First-principles data

Sr₂HfZrO₆ (Fm3̄m), holes in the valence band
functional: r²SCAN + spin-orbit coupling
Seebeck coefficient at 900 K (doping 1e+18 per cm³): 855 μV/K
Seebeck coefficient at 900 K (doping 1e+19 per cm³): 657 μV/K
Seebeck coefficient at 900 K (doping 1e+20 per cm³): 458 μV/K
Seebeck coefficient at 900 K (doping 1e+21 per cm³): 262 μV/K

Rb2NiF4 (I4/mmm)
functional: r²SCAN+U and HSE06
static dielectric constant: 6

ErAgSi (P-62m), holes
functional: HSE
Seebeck coefficient at 900 K (doping 1e+18 per cm³): -13 μV/K
Seebeck coefficient at 900 K (doping 1e+19 per cm³): -13 μV/K
Seebeck coefficient at 900 K (doping 1e+20 per cm³): -6 μV/K
Seebeck coefficient at 900 K (doping 1e+21 per cm³): 55 μV/K

Zn₂Mn(PO₄)₂ (P2₁/c)
functional: r²SCAN+U
highest phonon frequency: 1166 cm-1
highest longitudinal phonon frequency at gamma: 1166 cm-1
mean phonon frequency: 453 cm-1
Debye temperature of the mean phonon frequency: 868 K
widest phonon gap: 308 cm-1
zero point energy: 84.2 meV/atom

NaTmGeO₄ (Pnma), 300 K
functional: r²SCAN
lattice thermal conductivity: 5.1 W/(m K)
isotopically pure lattice thermal conductivity: 5.2 W/(m K)
lattice thermal conductivity in 100 nm grains: 3.3 W/(m K)
lattice thermal diffusivity: 2.1 mm²/s
isochoric heat capacity: 2.40 MJ/(m³ K)
heat capacity weighted anharmonic linewidth percent of frequency: 2.0

WMoSe₄ (P6̄m2), 300 K
functional: r²SCAN+rVV10
median speed (heat carriers along the worst direction): 1.4 km/s
median lifetime (heat carriers along the worst direction): 110 ps

Rb4ThO4 (C2/m)
functional: r²SCAN
rms displacement along one axis at 298 K (Rb): 0.134 Å
rms displacement along one axis at 298 K (Th): 0.095 Å
rms displacement along one axis at 298 K (O): 0.121 Å

Er2Mg2Ru (I4/mmm)
functional: r²SCAN
phonon energy below which half of the resistivity at 77 K lies: 14 meV